Simulation summary

PBEsol on HSE06 geometries run on wurtzite GaN (P6₃mc), Ga-site Fe (FeGa), charge 0, spin 5/2, about C3v symmetry, nucleus: Ga with 4 N at 1.95 to 1.96 Å, 5.18 Å from the atom with the most spin (remark: the isotropic part lacks core polarization) finished: isotropic ⁶⁹Ga hyperfine coupling a = -0.33 MHz, axial ⁶⁹Ga hyperfine coupling b (A∥ = a + 2b) = 0.12 MHz